Computed values

HfNb3Se6 [R-3] by hybrid DFT (HSE06) => E_form -1.02 eV/atom
ZnAl₄P₄S [No. 160] by vdW-DF-C09 (remark: doubtful: it includes the strain energy of another functional's geometry) => E_form -0.66 eV/atom
MgH₂ [No. 62] by hybrid DFT (HSE06) (remark: doubtful: it includes the strain energy of another functional's geometry) => E_form -0.14 eV/atom [measured: MgH2 (P42/mnm): formation enthalpy -75.3 kJ/mol, or -0.26 eV/atom (298.15 K)]
W₂IrRu [No. 139] by TPSS (remark: doubtful: it includes the strain energy of another functional's geometry) => E_form -0.13 eV/atom
YRuRh₂C [No. 123] by MS1 => E_form -0.34 eV/atom
Rb₂SnCl₂Br₄ [No. 12] by PET-MAD-S 1.6+D3(BJ) (machine-learned potential) => E_form -1.68 eV/atom
In₂Se₂S [No. 8] by r2SCAN+rVV10 => E_form -0.72 eV/atom
ZrRhAs [No. 216] by PET-OMAD-S+D3(BJ) (machine-learned potential) => E_form -1.02 eV/atom